DFT results

When the (11-20) surface of PtSeTe (space group P3m1) (3.9 Å film) is calculated with PBE, the E_vac − E_CBM is 4.2 eV.

When rhombohedral Ag₆InLiO₄ (space group R-3m, rhombohedral) is calculated with PBE (remark: doubtful: the cell and its end members may not have kept one structure), the energy relative to the composition-weighted average of LiAg₃O₂ and InAg₃O₂ in their R-3m forms is 25.73 meV atom⁻¹.

We ran PBEsol on rhombohedral Sn₃CuAu₂(11-20) surface (space group R-3c, rhombohedral) (7.4 Å film) (remark: doubtful) and found that its electronic density of states near the Fermi level (within about 0.2 eV) is 0.582 states/eV per atom.

We ran PBEsol on Ga2NP (space group P3m1) and found that its atomic volume is 16 A^3/atom.

When rhombohedral InScN₂(11-20) surface (space group R-3m, rhombohedral) (4.9 Å film) is calculated with PBE, the electron work function is 4.0 eV.

When tetragonal RuTiSn₂Ba₄O₁₂ (space group I4/mmm, tetragonal) is calculated with AM05, the net spin moment is 0.1 Bohr magnetons per atom.

When orthorhombic WTaN₂(100) surface (space group Imm2, orthorhombic) (5.8 Å film) is calculated with PBEsol (remark: doubtful: it includes the strain energy of another functional's geometry), the γ_surf is 2.7 J/m².

When Cu3Au-type Pt₃Mn(111) surface (20.1 Å film) is calculated with PBEsol, the γ_surf is 2.0 J/m².

We ran HSE06 on a freestanding sheet of Zr₈S₁₂TeSe₃ and found that its ionization potential is 6.2 eV.

When rhombohedral GaInSeTe (space group R3m, rhombohedral) is calculated with revPBE+D3(BJ), the average electron effective mass is 0.10 m_e.

When orthorhombic HfSi₃O₈ (space group Immm, orthorhombic) is calculated with PBEsol, the formation energy per atom is -2.8 eV/atom.

We ran r²SCAN on trigonal CuNiSb₂ (space group P-3m1, trigonal) and found that its electronic density of states near the Fermi level (within about 0.2 eV) is 0.357 states/eV per atom and its mean Fermi speed is 7.717 10⁵ m/s.

When the (100) surface of β-Li2SO4 (space group P21/c) (8.1 Å film) is calculated with LDA, the ionization potential is 7.5 eV.

We ran HSEsol on a freestanding sheet of Janus SnSSe (space group P3m1, trigonal) (2 layers) and found that its computed E_g (direct) is 1.867 eV.

We ran mBJ on N substituting for O in HfO2 (space group P42/nmc) (1 in 16) and found that its net μ_spin per cell is 1 μ_B and its largest atomic spin magnetic moment is 0.556 μ_B.

When substitutional aluminum on the zinc site (Al(Zn)) (site 2 of 4) in monoclinic Zn₅Mg₃O₈ (space group Cm, monoclinic) (1 in 10) is calculated with r²SCAN, the substitutional energy is -2.4 eV.